Computed values

monoclinic lanthanum terbium scandium oxide (La2TbScO6) (P21/m, monoclinic), treated as non-magnetic by r2SCAN+U (remark: 4f levels left out) -> calculated smallest direct band-gap energy Eg,dir 4.69 eV
triclinic calcium silver telluride (CaAgTe2) (P1, triclinic) by DFT-r2SCAN -> calculated smallest direct band-gap energy Eg,dir 0.18 eV